compound	system	functional	remark	shortest adsorbate–surface N–Al distance [angstrom]	largest change in Si-N bond length on adsorption [angstrom]	largest change in C-N bond length on adsorption [angstrom]	largest change in Si-H bond length on adsorption [angstrom]
SiH(NMe2)3 adsorbed on bare NiAl(110)	coverage 1.08 per nm², intact	r2SCAN+rVV10	at best metastable, as a reacted form is lower in r2SCAN+rVV10	2.28	0.068	0.040	-0.023